Simulation summary

B2CoMo2 (space group Immm, orthorhombic), (100) slab, 11.0 Å film; MS-PBEl; density of electronic states g(E) within roughly 0.2 eV on either side of the Fermi level 0.671 states/eV per atom